Simulation summary

the reaction Ru(CH2CHCHCH2)(PhEt)* → Ru(CH2CHCHCH2)* + PhEt* on Ru(0001) precovered with 1.3 PhEt per nm² (1.59 nm² cell, PhEt: ethylbenzene) was studied in harmonic transition-state theory on optB88-vdW//rev-vdW-DF2 (remark: the same calculation in rev-vdW-DF2 missed its lab check on clean surfaces' barriers; an earlier saddle may be higher; may be too fast, as any rise to the separated fragments isn't counted), where its log10(k$_{1}$/s⁻¹), forward step, T = 200 °C equals 12.6, its log10(k$_{1}$/s⁻¹), forward step, T = 300 °C equals 12.7, its log10(k$_{1}$/s⁻¹), forward step, T = 400 °C equals 12.8 and its log10 of the unblocked reaction probability per gas-surface encounter at 300 °C (no blocking by the layer) equals 0.0.
the surface reaction Ta(NH$_{2}$)(HF)F$_{4}$* → Ta(NH$_{2}$)F$_{4}$* + HF* on the N termination of ε-phase TaN(10$\bar{1}$1) was studied in harmonic transition-state theory on rev-vdW-DF2 (remark: this method missed its lab check on barriers; the barrier may be far too high, as the path may not begin at the reactant's lowest pose; no saddle, as the path falls straight to the products; a reactant or product has no intact minimum), where its log10(k$_{1}$/s⁻¹), forward step, T = 200 °C equals 3.9, its log10(k$_{1}$/s⁻¹), forward step, T = 300 °C equals 5.7 and its log10(k$_{1}$/s⁻¹), forward step, T = 400 °C equals 6.9.
Within harmonic transition-state theory on RPBE//rev-vdW-DF2, CH$_{3}$NCH$_{2}$CH$_{2}$N(a) → CH$_{2}$NCH$_{2}$CH$_{2}$N(a) + H(a) on NiAl(110)-Al/Ni is found to have a log10(k$_{1}$/s⁻¹), forward step, T = 200 °C of 3.0, a log10(k$_{1}$/s⁻¹), forward step, T = 300 °C of 4.8, a log10(k$_{1}$/s⁻¹), forward step, T = 400 °C of 6.2 and a log10 of the reverse rate constant in s⁻¹ at 300 °C, per site at unit coverages of 7.9.
Within harmonic transition-state theory on r2SCAN+rVV10//rev-vdW-DF2, the reaction SiBr4* → SiBr3* + Br* on Si-terminated NbSi2(10-12) (remark: the same calculation in rev-vdW-DF2 missed its lab check on barriers) is found to have a log10(k$_{1}$/s⁻¹), forward step, T = 200 °C of 8.7, a log10(k$_{1}$/s⁻¹), forward step, T = 300 °C of 9.4, a log10(k$_{1}$/s⁻¹), forward step, T = 400 °C of 9.9, a log10 of the reverse rate constant in s⁻¹ at 300 °C, per site at unit coverages of -3.9 and a log10 of the reactive uptake coefficient per gas-surface collision at T = 300 °C of -3.1.
Within harmonic transition-state theory on optB88-vdW//rev-vdW-DF2, the reaction CH$_{3}$NC(CH$_{3}$)O* + O* → CH$_{3}$C(O)NCH$_{2}$* + OH* on the Rh(111) surface (remark: the same calculation in rev-vdW-DF2 missed its lab check on barriers) is found to have a log₁₀(k$_{1}$/s⁻¹), forward step, per site with θ = 1 for each adsorbed reactant, T = 200 °C of -2.0, a log₁₀(k$_{1}$/s⁻¹), forward step, per site with θ = 1 for each adsorbed reactant, T = 300 °C of 0.5, a log₁₀(k$_{1}$/s⁻¹), forward step, per site with θ = 1 for each adsorbed reactant, T = 400 °C of 2.3 and a log10 of the reverse rate constant in s⁻¹ at 300 °C, per site at unit coverages of 2.4.
Within harmonic transition-state theory on r2SCAN+rVV10//rev-vdW-DF2, the elementary step SiI* + H* → HI* + Si* on Mo$_{5}$Si$_{3}$(110) with Si termination (remark: the same calculation in rev-vdW-DF2 missed its lab check on barriers) is found to have a log₁₀(k$_{1}$/s⁻¹), forward step, per site with θ = 1 for each adsorbed reactant, T = 200 °C of -8.5, a log₁₀(k$_{1}$/s⁻¹), forward step, per site with θ = 1 for each adsorbed reactant, T = 300 °C of -4.6, a log₁₀(k$_{1}$/s⁻¹), forward step, per site with θ = 1 for each adsorbed reactant, T = 400 °C of -1.9 and a log10 of the reverse rate constant in s⁻¹ at 300 °C, per site at unit coverages of 9.7.
Within harmonic transition-state theory on optB88-vdW//rev-vdW-DF2, the reaction Al(C2H5)2Cl* → Al(C2H5)2* + Cl* on Al-terminated RuAl(100) (remark: the same calculation in rev-vdW-DF2 missed its lab check on barriers; the saddle has no imaginary mode on a rigid slab) is found to have a log10(k$_{1}$/s⁻¹), forward step, T = 200 °C of 7.9, a log10(k$_{1}$/s⁻¹), forward step, T = 300 °C of 8.8, a log10(k$_{1}$/s⁻¹), forward step, T = 400 °C of 9.5, a log10 of the reverse rate constant in s⁻¹ at 300 °C, per site at unit coverages of 12.3 and a log10 of the reactive uptake coefficient per gas-surface collision at T = 300 °C of 0.0.
the elementary step Mo(CH$_{2}$CHCHCH$_{2}$)$_{3}$* + * → Mo(CH$_{2}$CHCHCH$_{2}$)$_{2}$(CH$_{2}$CHCCH$_{2}$)* + H* on Mo(110) was studied in harmonic transition-state theory on rev-vdW-DF2 (remark: this method missed its lab check on barriers), where its log10(k$_{1}$/s⁻¹), forward step, T = 200 °C equals 9.4, its log10(k$_{1}$/s⁻¹), forward step, T = 300 °C equals 10.2, its log10(k$_{1}$/s⁻¹), forward step, T = 400 °C equals 10.7, its log10 of the reverse rate constant in s⁻¹ at 300 °C, per site at unit coverages equals 3.7 and its log10 of the reactive uptake coefficient per gas-surface collision at T = 300 °C equals 0.0.
Within harmonic transition-state theory on RPBE//rev-vdW-DF2, the dissociation of adsorbed SiCl$_{2}$SiCl$_{3}$ into adsorbed SiCl$_{3}$ and SiCl$_{2}$ on Si-terminated ZrSi$_{2}$(021) (lattice parameters c < a < b) is found to have a log10(k$_{1}$/s⁻¹), forward step, T = 200 °C of 4.1, a log10(k$_{1}$/s⁻¹), forward step, T = 300 °C of 5.7, a log10(k$_{1}$/s⁻¹), forward step, T = 400 °C of 6.7 and a log10 of the reverse rate constant in s⁻¹ at 300 °C, per site at unit coverages of -2.3.
Within harmonic transition-state theory on RPBE//rev-vdW-DF2, surface decomposition of CH$_{3}$CH$_{2}$C* to CH$_{3}$CHC* + H* on the Si termination of TaSi$_{2}$(10$\bar{1}$2) is found to have a log10(k$_{1}$/s⁻¹), forward step, T = 200 °C of 4.2, a log10(k$_{1}$/s⁻¹), forward step, T = 300 °C of 5.7, a log10(k$_{1}$/s⁻¹), forward step, T = 400 °C of 6.8 and a log10 of the reverse rate constant in s⁻¹ at 300 °C, per site at unit coverages of 7.3.
the reaction Ir(cyclo[CCH2CH2CHCHCH2CH2CH])* → Ir* + cyclo[CCH2CH2CHCHCH2CH2CH]* on Si-terminated IrSi(011) (axes b < a < c) was studied in harmonic transition-state theory on r2SCAN+rVV10//rev-vdW-DF2 (remark: the same calculation in rev-vdW-DF2 missed its lab check on barriers; only an estimate, as no saddle converged), where its log10(k$_{1}$/s⁻¹), forward step, T = 200 °C equals -10.2, its log10(k$_{1}$/s⁻¹), forward step, T = 300 °C equals -5.9, its log10(k$_{1}$/s⁻¹), forward step, T = 400 °C equals -2.8 and its log10 of the reverse rate constant in s⁻¹ at 300 °C, per site at unit coverages equals 8.9.
Within harmonic transition-state theory on RPBE//rev-vdW-DF2, the formation of TiF* and an adsorbed nitrogen atom from TiNF* on nitrogen/titanium-terminated TiN(100) is found to have a log10(k$_{1}$/s⁻¹), forward step, T = 200 °C of -21.1, a log10(k$_{1}$/s⁻¹), forward step, T = 300 °C of -15.2, a log10(k$_{1}$/s⁻¹), forward step, T = 400 °C of -11.1 and a log10 of the reverse rate constant in s⁻¹ at 300 °C, per site at unit coverages of 9.1.
the reaction CHCCCHCHC* → CCHCHCCC* + H* on Al/Ir-terminated IrAl(110) was studied in harmonic transition-state theory on RPBE//rev-vdW-DF2, where its log10(k$_{1}$/s⁻¹), forward step, T = 200 °C equals 4.3, its log10(k$_{1}$/s⁻¹), forward step, T = 300 °C equals 5.9, its log10(k$_{1}$/s⁻¹), forward step, T = 400 °C equals 7.0 and its log10 of the reverse rate constant in s⁻¹ at 300 °C, per site at unit coverages equals 4.0.
Within harmonic transition-state theory on optB88-vdW//rev-vdW-DF2, the AlH(CH$_{3}$)$_{2}$I + TaI$_{4}$ → Al(CH$_{3}$)$_{2}$I + TaHI$_{4}$ reaction with all species adsorbed on Al-terminated Al$_{3}$Ta(110) (remark: the same calculation in rev-vdW-DF2 missed its lab check on barriers; close to its periodic image, so may depend on the cell's size; only an estimate, as no saddle converged; further bonds break past the saddle) is found to have a log₁₀(k$_{1}$/s⁻¹), forward step, per site with θ = 1 for each adsorbed reactant, T = 200 °C of -0.4, a log₁₀(k$_{1}$/s⁻¹), forward step, per site with θ = 1 for each adsorbed reactant, T = 300 °C of 1.9, a log₁₀(k$_{1}$/s⁻¹), forward step, per site with θ = 1 for each adsorbed reactant, T = 400 °C of 3.6 and a log10 of the reverse rate constant in s⁻¹ at 300 °C, per site at unit coverages of 2.7.
the dissociation step CHC(CH)CH(a) → CHCCH(a) + CH(a) on the Si-terminated (10$\bar{1}$1) slab of hexagonal MoSi$_{2}$ was studied in harmonic transition-state theory on optB88-vdW//rev-vdW-DF2 (remark: the same calculation in rev-vdW-DF2 missed its lab check on barriers; the surface itself rearranges), where its log10(k$_{1}$/s⁻¹), forward step, T = 200 °C equals -0.3, its log10(k$_{1}$/s⁻¹), forward step, T = 300 °C equals 2.1, its log10(k$_{1}$/s⁻¹), forward step, T = 400 °C equals 3.9 and its log10 of the reverse rate constant in s⁻¹ at 300 °C, per site at unit coverages equals 2.0.
Within harmonic transition-state theory on rev-vdW-DF2, surface decomposition of SiHF$_{2}$* to SiHF* + F* on the Si termination of Mo$_{3}$Si(110) (remark: this method missed its lab check on barriers) is found to have a log10(k$_{1}$/s⁻¹), forward step, T = 200 °C of 7.7, a log10(k$_{1}$/s⁻¹), forward step, T = 300 °C of 8.6, a log10(k$_{1}$/s⁻¹), forward step, T = 400 °C of 9.2 and a log10 of the reverse rate constant in s⁻¹ at 300 °C, per site at unit coverages of 10.2.